NiAl (space group Pm-3m), step along [1-11] on the (110) surface, unreconstructed, one layer high, from the vicinal (6 5 -1) surface with terraces 12.9 Å wide, for the Ni atom with 8 neighbours within 2.98 Å | PBEsol | atomic shift from the bulk-truncated position perpendicular to the vicinal plane (positive toward the vacuum) -0.21 Å | mean signed deviation of bond lengths from their bulk values -3.5 % | occupied d-band center relative to the Fermi level -1.80 eV
ruthenium metal (space group P6₃/mmc, hexagonal), (01-12)-oriented surface, slab t = 15.8 Å, (1×1) relaxed, layer spacing at cut d = 0.53 Å, Ru site 2.46 Å below top atom | r2SCAN | vertical shift from the bulk lattice site (positive towards the vacuum) 0.02 Å | magnitude of the lateral shift from the unrelaxed bulk position 0.01 Å | partial charge from Bader analysis 0.09 e | nearest-neighbor Ru-Ru distance 2.477 Å
ruthenium aluminide (space group Pm-3m, cubic), [010]-oriented step edge on the aluminum-terminated (100) face, unreconstructed monolayer-high step on vicinal (401) with 11.9 Å wide terraces, edge termination favored by PBEsol at the midpoint of the chemical potential range, 6-fold Al as its least coordinated atom, 0.5 extra Al atoms per step repeat over bulk plus terraces, average for 13-fold coordinated Ru with a 3.09 Å bond cutoff | PBEsol | atomic shift from the bulk-truncated position perpendicular to the vicinal plane (positive toward the vacuum) 0.05 Å | mean signed deviation of bond lengths from their bulk values -0.6 % | occupied d-band center relative to the Fermi level -2.37 eV
cobalt disilicide, close-packed B-type step (triangular microfacet) on the (111) surface, CaF₂ structure, non-reconstructed, from vicinal (221) with monolayer steps separated by 10.8 Å terraces, complete Si–Co–Si sandwich on top, step-edge termination with the third lowest PBEsol energy midway between the Si-rich and Co-rich limits, fewest neighbors on Co (4), 1 fewer Si per edge repeat than bulk and terraces account for, evaluated for the Co having 6 neighbors out to 2.76 Å | PBEsol | atomic shift from the bulk-truncated position perpendicular to the vicinal plane (positive toward the vacuum) 0.04 Å | mean signed deviation of bond lengths from their bulk values 0.4 % | occupied d-band center relative to the Fermi level -1.95 eV
nickel disilicide, densely packed, square-faceted A step on the (111) facet, fluorite structure, unreconstructed, terrace ending in a whole Si-Ni-Si layer, one layer high, from the vicinal (223) surface with terraces 15.4 Å wide, third lowest-energy edge termination in PBEsol at midway chemical potentials, whose least coordinated atom is Ni with 4 neighbours, with 1 fewer Si atom per period than the crystal and its terraces would have, mean over the Ni atoms with 7 neighbours within 2.80 Å | PBEsol | atomic shift from the bulk-truncated position perpendicular to the vicinal plane (positive toward the vacuum) -0.05 Å | mean signed deviation of bond lengths from their bulk values -1.1 % | occupied d-band center relative to the Fermi level -3.34 eV
titanium mononitride (space group Fm-3m, cubic), close-packed A-type step (square microfacet) on the N-terminated (111) surface, unreconstructed single-layer step, vicinal (113) surface, terrace width 4.3 Å, second most stable edge termination in PBEsol at mid-range chemical potentials, lowest-coordinated atom Ti (CN 3), deficit of 1.3 N atoms per period relative to bulk and terraces, for the N atom with CN 5 (cutoff 2.53 Å) | PBEsol | atomic shift from the bulk-truncated position perpendicular to the vicinal plane (positive toward the vacuum) 0.08 Å | mean signed deviation of bond lengths from their bulk values -1.7 %
tungsten disilicide, step running along the [1-10] direction on the (110) facet, C11b structure, unreconstructed, one layer high, from the vicinal (3 3 -2) surface with terraces 11.7 Å wide, lowest-energy edge termination in PBEsol at midway chemical potentials, whose least coordinated atom is Si with 5 neighbours, with 1 more Si atom per period than the crystal and its terraces would have, for the W atom with 9 neighbours within 3.13 Å | PBEsol | atomic shift from the bulk-truncated position perpendicular to the vicinal plane (positive toward the vacuum) -0.05 Å | mean signed deviation of bond lengths from their bulk values -1.0 % | occupied d-band center relative to the Fermi level -2.61 eV
Mo (space group Im-3m), kink in the step along [001] on the (110) surface, unreconstructed, from the vicinal (10 5 -1) surface with kinks 7.8 Å apart and terraces 6.6 Å wide, for the Mo atom with 12 neighbours within 3.25 Å | PBEsol | atomic shift from the bulk-truncated position perpendicular to the vicinal plane (positive toward the vacuum) 0.03 Å | mean signed deviation of bond lengths from their bulk values -0.5 % | occupied d-band center relative to the Fermi level -2.53 eV